Computed values

## ZrMoGe in No. 62, after r2SCAN structural relaxation, unit cell with b < a < c
r2SCAN+SOC results
mean Fermi velocity v_F: 4.04 ×10⁵ m/s

## Pt5TlSi in No. 123, at the r2SCAN equilibrium geometry
r²SCAN results
mean Fermi velocity v_F: 6.13 ×10⁵ m/s

## Nb5Se4 in I4/m, r2SCAN structure
HSE06 results
mean Fermi velocity v_F: 4.81 ×10⁵ m/s

## ScPtGe in No. 62, after r2SCAN structural relaxation, unit cell with b < a < c
r²SCAN results
mean Fermi velocity v_F: 5.68 ×10⁵ m/s

## Pd5B2 in C2/c, r2SCAN structure, axes b < c < a
HSE06 results
mean Fermi velocity v_F: 6.68 ×10⁵ m/s

## LuAgSn in No. 189, at the r2SCAN equilibrium geometry
r²SCAN results
mean Fermi velocity v_F: 4.93 ×10⁵ m/s

## Bi2Ge3Te6 in R3m, r2SCAN structure
HSE06 results
remark: without dispersion, so weakly bound layers or chains may lie too far apart; its Fermi surface is small, so slight doping could change this greatly; it has a gap, or nearly one, in some functional, so may be no metal; this method found a gap on its coarse mesh, which may be false
mean Fermi velocity v_F: 2.59 ×10⁵ m/s

## Cu3AsS4 in No. 215, at the r2SCAN equilibrium geometry
PBEsol results
mean Fermi velocity v_F: 3.94 ×10⁵ m/s